Simulation summary

[HSE06 on r2SCAN+rVV10 geometries] Zn+Ti co-substituted rocksalt GaN (cation-site fractions: 8.33% Zn, 8.33% Ti), stress-free, Ga₄₀Zn₄Ti₄N₄₈ SQS supercell, one configuration (remark: the same calculation in r2SCAN+rVV10 missed its lab check): energy difference from the wurtzite phase, E − E_wurtzite = 779.4 meV per formula unit
[LAK on r2SCAN geometries] amorphous 1:2:1 indium-gallium-zinc oxide, O atom (bonded to 2 In and 1 Ga; 2.92 Å from the defect) at interstitial H (charge -1; as H on metal; nearest metals Ga at 1.6 Å, Ga at 2.4 Å, Ga at 2.7 Å, Ga at 2.8 Å and Zn at 3.4 Å) (remark: such values missed their lab check; a learned potential made the glass; usually not the lowest form at this charge): ¹⁷O C_Q = 5.67 MHz
[LAK on r2SCAN geometries] non-crystalline In-Zn oxide of metal composition In:Zn = 1:3, O atom (bonded to 1 In and 3 Zn; 3.44 Å from the defect) at an O vacancy (charge +2; the missing O was bonded to 3 In and 1 Zn; nearest metals In at 2.0 Å, In at 2.2 Å, In at 2.6 Å, Zn at 2.8 Å and Zn at 2.9 Å) (remark: such values missed their lab check; a learned potential made the glass; includes a lasting rearrangement of the glass): ¹⁷O C_Q = 3.41 MHz
[hybrid DFT (HSE06)] InGaZnO₄ (indium gallium zinc oxide) in No. 10, complex of an indium vacancy and a hydrogen interstitial defect (V(In)–Hᵢ), Ga and Zn ordered in rows, charge -1, spin 1/2, on the In site with 6 O at a mean 2.19 Å, about Cs symmetry, nucleus: Ga with 5 O at 1.87 to 2.20 Å, 4.63 Å from the atom with the most spin, mean of 2 alike (remark: the isotropic part lacks core polarization): A_iso(⁶⁹Ga) = -2.93 MHz, dipolar hyperfine coupling T(⁶⁹Ga) (A∥ = A_iso + 2T) = 0.28 MHz
[PBE0-D3(BJ)] the gas-phase reaction Al(NEtMe)3 → Al(NHMe)(NEtMe)2 + C2H4: imaginary frequency of the transition state (absolute value) = 858 cm^-1, C-H distance of the breaking bond at the TS = 1.740 Å, N-C distance of the breaking bond at the TS = 1.563 Å, interatomic distance between nitrogen and hydrogen in the transition state, for the bond that forms = 1.132 Å
[rev-vdW-DF2] Cp adsorbed on Al-terminated Al3Ta(110): sum of net atomic Bader charges over the adsorbate = -0.76 e, ΔΦ_ads at an area of 1.4 nm² per adsorbate = 0.03 eV, maximum harmonic vibrational wavenumber of the adsorbate = 3133 cm^-1
[RPBE ΔSCF on r2SCAN+rVV10 geometries] clean Al(111), O atom (bonded to H and C, and to Al of the surface) of intact adsorbed EtOH, at a coverage of 0.91/nm² (remark: not checked against measurements): core-level O 1s binding-energy shift (relative to O bonded to H and C in gaseous EtOH, after adding the adsorbate-free surface's work function) = -0.73 eV
[PBEsol ΔSCF on r2SCAN geometries] diamond cubic elemental silicon, complex of substitutional sulfur and substitutional sulfur (S(Si)–S(Si)), charge +2, atom: S with 3 Si at 2.29 Å, part of the defect (remark: such values missed their lab check, which had only other elements; one k-point can split like atoms by about 0.3 eV; less sure, as charge may have moved towards the hole): S 2p binding energy minus that of sulfur substituting for silicon in charge state 0 = 0.55 eV
[HSE06 on r2SCAN geometries] amorphous 3:1:2 indium-gallium-zinc oxide, Ga atom (bonded to 4 O; 3.89 Å from the defect) at an O vacancy (charge 0; the missing O was bonded to 2 In and 1 Ga; nearest metals In at 1.7 Å, In at 2.3 Å, Ga at 2.4 Å, Ga at 3.1 Å and Zn at 3.5 Å) (remark: such values missed their lab check; a learned potential made the glass; it may ionize in a larger cell): ⁷¹Ga quadrupolar coupling constant C_Q = 19.5 MHz
[r2SCAN+SOC] intermetallic Lu₃Ir₃Ga₈ in No. 71, structure optimized with r2SCAN, axes chosen so that c > b > a: average Fermi velocity = 4.01 ×10⁵ m/s
[LAK + Landauer transport] C at the (10-11)[1-210] symmetric tilt grain boundary in hcp Ru, interstitial, 1.52 solute atoms per nm² (remark: the same calculation in r2SCAN missed its lab check on pure metals' clean boundaries; may not be converged): change in specific resistance relative to the clean grain boundary = 0.123 fΩ m², RA product = 0.411 fΩ m², average reflection probability R = 40.1 %, Landauer G/A = 0.9754 ×10¹⁵ S/m²
[r2SCAN on r2SCAN+rVV10 geometries] clean Co(0001), surface Co atom (bonded to H and 9 Co; level with the adsorbate-free surface's top heavy atom; one of 4 alike) beside reacted H2S (split into S (on Co) and 2 × H (on Co)), at a coverage of 1.19/nm² (remark: other products may be lower): Co Bader charge (ground state) = 0.07 e, QTAIM charge of Co in the presence of the core hole, including the hole's charge = -0.05 e, site-resolved Co spin moment in the electronic ground state = 1.83 μ_B, on-site spin magnetic moment μ_s of Co (XPS final state, with core hole) = 0.48 μ_B
[transition-state theory on rev-vdW-DF2//r2SCAN+rVV10 (no better than guessing on published processes)] bare Si(100), with buckled dimers (p(2×2)) versus methylated amorphous SiO2 (a model of SiOCH), with 2.8 Si-CH3 and 1.4 OH per nm², initial uptake of SiCl4 with no inhibitor, gas-phase precursor at a pressure of 10 Pa (remark: this method missed its lab check on sticking probabilities; first steps on ideal surfaces, not a film's selectivity; one patch of a glass that a learned potential made; the limits are for a further step that takes 1 s or no time; the slab may have a lower form; this approach missed its lab check on selectivity; uptake on bare Si may be too low): lower bound on log10 of the ratio of the uptake rate on bare Si to that on SiOCH at 600 °C = 3.5, upper bound on log10 of the ratio of the uptake rate on bare Si to that on SiOCH at 600 °C = 4.9
[r2SCAN+rVV10] amorphous SiO₂ bearing 4.1 OH groups per square nanometer, surface O atom (bonded to H and Si, and to B of the adsorbate; donating an H bond to O; 0.2 Å below the adsorbate-free surface's top heavy atom) beside intact adsorbed BCl3, at a coverage of 0.69/nm² (remark: one small patch, and a learned potential made the glass; the surface is metastable, as it has a lower form): O-H bond distance = 1.08 Å, O-Si bond distance = 1.66 Å, oxygen–boron bond distance to the adsorbate = 1.53 Å, hydrogen-bond distance from the donated H to the O acceptor = 1.35 Å
[r2SCAN with a full core hole] amorphous 1:3:6 indium-gallium-zinc oxide, O atom (neighbours Ga at 1.80 Å (which has 4 O), Ga at 1.85 Å (4 O), Zn at 2.06 Å (4 O); 3.22 Å from the defect) at an O vacancy (charge +2; the missing O was bonded to 2 Ga and 1 Zn; nearest metals Ga at 1.8 Å, Zn at 2.0 Å, Ga at 2.7 Å, Zn at 3.0 Å and Zn at 3.5 Å), spectral broadening 1 eV, measured ZnO peak used as the energy calibration standard (remark: not checked against measurements; a learned potential made the glass; includes a lasting rearrangement of the glass): O K-edge absorption cross section at the 1st of 2 peaks = 1.05 Mb, O K-edge XANES peak height (absolute cross section, 2nd of 2 peaks) = 1.06 Mb
[transition-state theory on HSE06-D3(BJ)//r2SCAN+rVV10] amorphous Al₂O₃ surface bearing 7.2 OH groups per nm², reaction O-H* + Ru(EtCp)(NC4H4) → O-Ru(EtCp)* + pyrrole (Ru(EtCp)(NC4H4) = (ethylcyclopentadienyl)(pyrrolyl)ruthenium), 1.11 nm² slab cell, gas phase at 10 Pa (remark: r2SCAN+rVV10 missed its lab check on sticking probabilities; a lower path may exist; one patch of a glass that a learned potential made; the slab has a lower form): log10 of the net turnover frequency in s⁻¹ at 150 °C, neglecting competing reactions = -9.3, log10 of the net turnover frequency in s⁻¹ at 250 °C, neglecting competing reactions = -4.9, log10 of the net turnover frequency in s⁻¹ at 350 °C, neglecting competing reactions = -1.9, log10 of the net turnover frequency in s⁻¹ at 450 °C, neglecting competing reactions = -1.1
[DFT (r2SCAN)] β-gallia, arsenic dopant on an oxygen site (As(O)), O site surrounded by 3 Ga atoms averaging 1.87 Å away, m_tot(q = +1) = 0 μB, m_tot(q = 0) = 1 μB, q = 0 not in its ground-state configuration (remark: one charge is never the lowest (negative U); the host also self-traps holes; such barriers missed their lab check, and real ones can be far lower): hole capture barrier E_b (classical, CCD, initial charge state q = 0) = 0.41 eV
[RPBE on r2SCAN+rVV10 geometries] lone Sb atom on free-standing graphene with a 4-vacancy cluster comprising one C site and its three adjacent sites (remark: not checked against measurements; leaving the opening costs more): energy barrier for passing through the monolayer from the landing site = 2.36 eV
[r2SCAN+rVV10] clean Mo(110), reaction MoCp2H2 → MoH(C5H5)2* + H* (MoCp2H2 = bis(cyclopentadienyl)dihydridomolybdenum), cell footprint 1.12 nm² (remark: this method missed its lab check on barriers; a lower path may exist; the saddle may be that of another motion): TS energy relative to separated reactants = -3.27 eV
[HISS] interstitial Cl in amorphous In-Ga oxide (In:Ga = 1:1), at a site where it rests at charge -1 as a chloride ion, with Cl bonded to Ga at 2.51 Å, In at 2.74 Å, In at 2.79 Å, Fermi level at the conduction band minimum, against ½Cl2 (remark: a learned potential made the glass; not checked against measurements; one site in one model): energy of formation for charge state -1 = -0.63 eV
[r2SCAN+rVV10] EtSH adsorbed on fluorinated monoclinic HfO2(001), with 7.6 bridging F per nm², not dissociated, surface concentration 0.95E14 cm-2 (remark: not checked against measurements; one of several forms of this termination; the surface is metastable, as it has a lower form): adsorption energy E_ads (negative = exothermic) = -1.20 eV
[r2SCAN on r2SCAN+rVV10 geometries] bare NiAl(110) surface, reacted GaEt3 (split into C4H10Ga (on Al and Ni) and C2H5 (on Al and Ni)), at a coverage of 1.08/nm² (remark: other products may be lower): Φ_(surface+adsorbate) = 4.13 eV
[hybrid DFT (HSE06)] 4H-carborundum, titanium interstitial defect (Tiᵢ), 4H polytype, charge +2, spin 1, about C3v symmetry, nucleus: C with 4 Si at 1.88 to 1.89 Å, 4.81 Å from the atom with the most spin, mean of 6 alike: principal ¹³C hyperfine coupling constant of smallest magnitude = 2.15 MHz, A(¹³C) principal value (second largest in magnitude) = 2.21 MHz, ¹³C hyperfine tensor eigenvalue with the largest absolute value = 2.98 MHz, core contribution to A_iso(¹³C) = -0.12 MHz
[DFT (r2SCAN)] amorphous 5:1:3 indium-gallium-zinc oxide, Zn atom (bonded to 4 O; 3.57 Å from the defect) at interstitial H (charge -1; as H on metal; nearest metals In at 1.8 Å, In at 2.3 Å, In at 2.4 Å, Zn at 2.7 Å and In at 3.4 Å) (remark: such values missed their lab check; a learned potential made the glass; usually not the lowest form at this charge; includes a lasting rearrangement of the glass): ⁶⁷Zn quadrupolar coupling constant C_Q = 19.8 MHz, quadrupole asymmetry parameter η = 0.52